Computed values

Sr16Ge7VO32 (P1, #1) by r2SCANh → calculated density 4.94 g/cc, energy relative to competing phases 4 meV atom⁻¹
Gd4O7BCl (P21/c, #14) by an estimate of Ce³⁺'s light (r2SCAN+U ΔSCF and a learned potential's force constants) → estimated ΔE_Stokes(Ce³⁺) 0.31 eV, estimated FWHM of each of the two Ce³⁺ emission bands at 300 K 237 meV
La3GaO6 (lanthanum gallium oxide) (Cmc21, #36) by r2SCAN, with faces that a learned potential relaxed and DFT didn't → energy of formation of a 5 nm nanocrystal based on surface slabs optimised with an ML potential instead of DFT -3.190 eV atom⁻¹
SrRhSi2 (strontium rhodium silicide) (Cmcm, #63), (131) facet by r2SCAN meta-GGA → electron work function 3.49 eV
Sc2S (scandium sulfide) (P63/mmc, #194) by r2SCAN meta-GGA → weighted surface energy of the Wulff shape 1.083 J/m^2, surface area fraction of the dominant form on the equilibrium crystal shape 43 %, flatness of the Wulff construction 1, elongation ratio of the Wulff shape 1.15, Wulff shape sphericity Ψ 0.94, formation energy of a 5-nanometer particle -1.166 eV atom⁻¹
CaPt3O6 (calcium platinum oxide) (Cmmm, #65), (021) facet by r2SCAN+rVV10 → IP 5.24 eV
TlCdI3 (thallium cadmium iodide) (Pnma, #62), (001) facet by r2SCAN meta-GGA → electron affinity Eea calculated with a semilocal XC functional 3.54 eV, ionization potential (semilocal DFT) 6.13 eV
Ca23CuHf4O32 (calcium copper hafnium oxide) (Cm, #8), (001) facet by r2SCAN meta-GGA (remark: may be polar) → surface energy σ 0.83 J/m^2
BaBS3 (P1, #1) by r2SCAN meta-GGA → net magnetization 0.00 Bohr magnetons per atom
LiTlZnS2 (I-4m2) by r2SCANh → net magnetization 0.00 Bohr magnetons per atom
Na12Cd7In (Cm) by r2SCAN+rVV10 → shear elastic modulus 8 GPa, Young's modulus of elasticity 21 GPa
ZrS3 (P21/m), neutral S vacancy, S-rich by r2SCAN+rVV10 → formation energy E_f 0.68 eV